First-principles data

Formula & Case & Theory & Remark & Result \\
\hline
amorphous Al$_{2}$O$_{3}$ with 7.2 OH/nm² & reaction triazole* → triazole at a full inhibitor layer of 1,2,4-triazole (bound by triazole + OH* → C2H2N3* + H2O; 2.7 per nm²), 1.11 nm² supercell & r²SCAN+rVV10 & one patch of a glass that a learned potential made; the saddle may be that of another motion; the slab has a lower form & N-Al distance at the transition state (a bond that the reaction breaks) 3.12 Å; lower bound on the transition state's imaginary frequency 76 cm-1; zero-point correction to the activation barrier -0.02 eV \\
clean AlN(10-10) & reaction NH3(g) → NH2* + H* (dissociative adsorption; NH2 goes to the Al atom and H to the N atom) at two top atoms that surface each other across a trough (bare Al and bare N), 1.23 nm² cell & r²SCAN+rVV10 & - & N-Al distance at the transition state (a bond that the reaction forms) 1.92 Å; H-N distance at the transition state (a bond that the reaction forms) 1.33 Å; N-H distance at the transition state (a bond that the reaction breaks) 1.31 Å; lower bound on the transition state's imaginary frequency 1099 cm-1 \\